Simulation summary

optB88-vdW//rev-vdW-DF2 gives the reaction Ir(cod)(Cp)* + O* → Ir(cod)* + cyclo[CH(O)CHCHCHCH]* on Ir(211) (cod: 1,5-cyclooctadiene) (remark: this method puts whole depositions too far uphill; an adsorbate's ring lies on the surface, and has nearly left its metal) a ΔE of reaction with adsorbates at infinite separation of -0.92 eV.
r2SCAN on r2SCAN+rVV10 geometries gives the reaction Si-OH + CH3OH → Si-OCH3 + H2O of one molecule with one Si-OH bond in amorphous Si36O75H6 cell representing SiO2 with one OH per six silicon atoms (single typical site, bond length 1.61 Å, target Si coordination: 4 O, leaving O coordination: 1 H and 1 Si, angle to the bond at O: 123°) (remark: the same calculation in r2SCAN+rVV10 missed its lab check on reaction energies; the glass is a bond-switching model) a reaction energy (relative to the gas-phase molecule and pristine glass, by-product in the gas phase, negative if exothermic) of 0.22 eV.
RPBE//r2SCAN+rVV10 gives the reaction O-VO(OiPr)2* → O-VHO(OiPr)* + Me2C=O (β-hydride elimination; following O-H* + VO(OiPr)3 → O-VO(OiPr)2* + iPrOH; the grafted V is bonded to one O of the surface) on α-cristobalite SiO2(101) with 4.9 single silanols per nm² (1.63 nm² cell) (remark: not checked against measurements) an energy of reaction to the separated products of 1.77 eV, a reaction energy to infinitely separated products (best site among those sampled) of 1.66 eV, a reaction energy ΔE before by-product desorption, products adsorbed of 1.88 eV and a desorption energy of the gaseous product of -0.11 eV.
r2SCAN on r2SCAN+rVV10 geometries gives the reaction P=O + H2 → P(H)-OH of one molecule with one P=O bond in phosphosilicate glass with one P to eight Si (modelled as Si32P4O74) (at one 1.45 Å bond picked as typical, with the attacked P bonded to O at 1.45, O at 1.57, O at 1.57 and O at 1.58 Å, and the double bond's O to 1 P) (remark: the same calculation in r2SCAN+rVV10 missed its lab check on reaction energies; the glass is a bond-switching model) a reaction energy ΔE referenced to the isolated molecule and the bare glass, negative if favorable of 0.85 eV.